Simulation summary

OH-terminated α-cristobalite SiO2(101) bearing 4.9 single Si–OH groups per square nanometer, C atom (in C8H21HfN2S; bonded to 3 H and C; one of 4 alike) of the adsorbed product of the step O-Hf(NEt2)3* + H2S → O-Hf(NEt2)2(SH)* + HNEt2 (earlier: Hf(NEt2)4 binds at O-H and loses NEt2 as HNEt2), adsorption density 0.61 nm⁻²
functional: r2SCAN+rVV10
remark: the product may have lower forms
C-H bond distance: 1.09 Å
C–C bond length: 1.53 Å
vertical distance above the highest heavy atom of the adsorbate-free surface: 5.0 Å